{"formula": "ScAlB₂N₄", "sg": "Pm", "case": "-2% axial strain in the [001] direction", "xc": "SevenNet-0 (machine-learned potential)", "average volume per atom [Å³ per atom]": 8.5}
{"formula": "2H-GaSb", "case": "(10-10) in-plane biaxial strain of +1%", "xc": "r2SCAN", "average volume per atom [Å³ per atom]": 29.1}
{"formula": "PbGeSi₄N₈", "sg": "Pm", "xc": "r2SCAN", "average volume per atom [Å³ per atom]": 11.8}
{"formula": "ordered GaTe₀.₅S₀.₅", "sg": "R-3m", "xc": "LDA", "average volume per atom [Å³ per atom]": 20.8}
{"formula": "TaNbMo₂Al₁₂", "sg": "Pmmm", "case": "-1.2% axial strain in the [100] direction", "xc": "MACE-MPA-0 (machine-learned potential)", "average volume per atom [Å³ per atom]": 14.9}
{"formula": "SnSi₃C₂Ge₂", "sg": "P3m1", "case": "(0001) in-plane biaxial strain of +1%", "xc": "PET-MAD-S 1.6 (machine-learned potential)", "average volume per atom [Å³ per atom]": 17.1}
{"formula": "YTlOSe", "sg": "Pmm2", "case": "(010) in-plane biaxial strain of +1.6%", "xc": "PBE", "average volume per atom [Å³ per atom]": 30.0}
{"formula": "KNa₂SbBr₆", "sg": "P4/m", "xc": "PBE", "average volume per atom [Å³ per atom]": 37.9}
{"formula": "Zn₂HfSnO₆", "sg": "R3", "case": "(0001) in-plane biaxial strain of -2%", "xc": "PBEsol", "average volume per atom [Å³ per atom]": 11.2}
{"formula": "VSnPtSe₆", "sg": "P3m1", "case": "+1.5% axial strain in the [11-20] direction", "xc": "rev-vdW-DF2", "average volume per atom [Å³ per atom]": 22.6}
{"formula": "InAl5N5Sb", "sg": "P3m1", "case": "-1% biaxial strain in the (0001) plane", "xc": "MACE-MPA-0 (machine-learned potential)", "average volume per atom [Å³ per atom]": 13.8}
{"formula": "Pb₂SnTiO₆", "sg": "P4mm", "xc": "SevenNet-l3i5+D3(BJ) (machine-learned potential)", "average volume per atom [Å³ per atom]": 13.4}
{"formula": "LuAgZnP₂", "sg": "P3m1", "case": "+1% axial strain in the [0001] direction", "xc": "PBEsol", "average volume per atom [Å³ per atom]": 18.2}
{"formula": "La₂LuAlO₆", "sg": "C2/m", "case": "-1.2% axial strain in the [010] direction", "xc": "PBEsol", "average volume per atom [Å³ per atom]": 12.5}
{"formula": "PdNiIn₂", "sg": "P2₁/m", "xc": "SevenNet-l3i5 (machine-learned potential)", "average volume per atom [Å³ per atom]": 17.7}
{"formula": "YScIn2N4", "sg": "P2/m", "xc": "MACE-MPA-0 (machine-learned potential)", "average volume per atom [Å³ per atom]": 13.1}